DFT results

crystal  system  functional  remark  energy relative to the polar phase [meV per 4-atom cell]
monolayer SnTe (SnS type)  at +4% biaxial strain, in a form that is relaxed from a start with the two planes slid opposite ways, and the metals close together between the chalcogens, on the polar form's lattice  DFT (LDA)  not checked against measurements; the gap closes, so it's sensitive to the k-mesh  249.70
single layer of SnS-type PbGeSSe with Ge and S in the upper sublayer and Pb and Se in the lower sublayer  undistorted form, cell fixed to the polar phase  DFT (LDA)  not checked against measurements  245.11
monolayer PbSe (SnS type)  without the polar distortion, at its own equilibrium lattice  DFT-PBEsol  not checked against measurements; it has no polar well  0.00
an SnS-type monolayer of Si2SSe (Si and S above, Si and Se below)  in a form with the polar displacement turned along the zigzag axis, on the polar form's lattice  DFT-PBEsol  not checked against measurements; the gap closes away from the polar form, so it's sensitive to the k-mesh; the gap closes, so it's sensitive to the k-mesh  405.51
monolayer SnSe (SnS type)  at +4% strain along the zigzag axis with the other axis held, in a form that is relaxed from a start with the two planes slid opposite ways, and the metals close together between the chalcogens, on the polar form's lattice  r2SCAN+rVV10  not checked against measurements  263.01
single-layer SnS-type SiGeS$_{2}$ with upper Si/S and lower Ge/S atoms  without the polar distortion, at its own equilibrium lattice  DFT-r2SCAN  not checked against measurements; the gap closes away from the polar form, so it's sensitive to the k-mesh  450.46
monolayer of SnS-type Si$_{2}$SeTe whose upper sublayer holds Si and Se and whose lower sublayer holds Si and Te  without the polar distortion, at its own equilibrium lattice  DFT-PBEsol  not checked against measurements; the gap closes away from the polar form, so it's sensitive to the k-mesh; the gap closes, so it's sensitive to the k-mesh  51.76